First-principles data

A P_Te center in ZnBeTe2 (I-42d) was studied in a hydrogen-like model (on r2SCAN's band mass) (remark: a hydrogen-like estimate), where its height of P's acceptor level above the valence-band top equals 0.09 eV and its defect's deepest level, from the nearer band edge equals 0.09 eV.